Calculated properties

| formula | case | method | remark | result |
|---|---|---|---|---|
| otherwise hydrogen-saturated 2×1 silicon (001) surface | band of the Ge-Si stretch of SiH3 bonded to Ge (2 modes per cell) at the reacting site after the step Si2H6(g) → SiH3* + SiH3* (at the two atoms of one dimer (bare Ge and bare Ge)), simulation cell of 2.4 nm² | r2SCAN+rVV10 | the product may have lower forms | harmonic band position averaged over modes with intensities as weights 351 cm-1; ν̃_harm with H replaced by ²H 338 cm-1 |
| atomic P on the Ru(0001) surface | 1.7 P atoms/nm², most stable site | rev-vdW-DF2 | - | maximum atomic displacement d_max in the host 0.10 angstrom; lattice distortion energy of the host 0.18 eV |